Calculated properties

| crystal | symmetry | case | theory | remark | surface energy [J/m²] |
|---|---|---|---|---|---|
| orthorhombic Hf₃Pt₂CuInSn₂ (1 3 2) | Imm2 | - | r²SCAN | may be polar | 1.94 |
| Ca5Ga19Si | I4 | (120) surface | r²SCAN | - | 0.69 |
| rhombohedral mercury (0001) | - | - | r2SCAN+rVV10 | - | 0.63 |
| rhombohedral CsSc₄RuS₄ (0001) | R-3m | - | r²SCAN | - | 0.31 |
| tetragonal SnGe₂₅Si₁₄ (1 3 0) | P-4 | - | r²SCAN | may be polar | 1.31 |
| trigonal Ta₂Pt₂C (0001) | P-3m1 | - | r²SCAN | - | 1.33 |
| BaSc3O5 | Cmcm | (130) surface | r²SCAN | - | 0.76 |
| monoclinic Nb₁₀ZnAl₄ (1 0 2) | P2/m | - | r²SCAN | - | 2.37 |